Simulation summary

Task: estimate the PBEsol result for randomly placed Sn atoms on Ru sites in Ru [P63/mmc] (3.1 per 100 lattice sites).
Answer: shortest Sn–Sn distance 2.81 Å, d<sub>min</sub>(Sn–Ru) 2.62 Å and shortest Ru–Ru distance 2.52 Å